Q: What does r²SCAN+rVV10 give for TiCl4 adsorbed on Si0.5Ge0.5(100)-(2×1), with one Cl on each dimer atom (coverage 0.82 per nm², intact) (remark: one random arrangement of the alloy)?
A: The minimum nonbonded Ti(ads)···Cl(surf) distance is 3.72 angstrom and the largest adsorption-induced change in Ti-Cl bond length is 0.006 angstrom.